First-principles data

* scheelite-type strontium chromate, at 600 K: r2SCAN lattice contribution to the thermal conductivity 1.5 W/(m·K), isotope-pure lattice thermal conductivity (LTC) 1.5 W/(m·K), lattice thermal conductivity κ_L for 100 nm grains 1.4 W/(m·K), lattice contribution to the thermal diffusivity 0.57 mm²/s, ρc_v 2.71 MJ/(m³ K), heat-capacity-weighted relative anharmonic linewidth (% of phonon frequency) 5.5
* Ca3Cu2Zn2P4 (space group P-3m1): r2SCAN avg. on-site spring constant k of Ca 79 N/m, avg. on-site spring constant k of Cu 98 N/m, avg. on-site spring constant k of Zn 85 N/m, avg. on-site spring constant k of P 138 N/m